4H-SiC (P63mc), As on Si's site next to N on C's site, 4H polytype, charge +1, spin 1/2, on the hexagonal site of C and the quasi-cubic site of Si, about Cs symmetry, nucleus: Si with 4 C at 1.86 to 1.89 Å, 3.02 Å from the atom with the most spin, mean of 2 alike by PBEsol on HSE06 geometries (remark: the isotropic part lacks core polarization) => isotropic part of the ²⁹Si hyperfine tensor -29.8 MHz, anisotropic ²⁹Si hyperfine constant b (A∥ = a + 2b) -1.84 MHz